Simulation summary

TbNi2In (space group Fm-3m) by PBEsol, Reuss's bound at 300 K → PBEsol Reuss bulk modulus KR at 300 K 110.3 GPa
LaOsSi3 (space group I4mm) by PBEsol, Reuss's bound at 300 K → PBEsol Reuss bulk modulus KR at 300 K 124 GPa
PaRu (space group Cmcm) by PBEsol, Reuss's bound at 300 K → PBEsol Reuss bulk modulus KR at 300 K 155 GPa
Mn₈Be₃B₆ (space group Cmmm) by PBEsol, Reuss's bound at 300 K → PBEsol Reuss bulk modulus KR at 300 K 207.1 GPa